Simulation summary

We ran MACE-MPA-0 (machine-learned potential) on Li2CdSiSe2STe in Cm and found that its Li2CdSiSe3Te–Li2CdSiS3Te mixing energy (Cm endmembers as reference) is -3.512 meV/atom.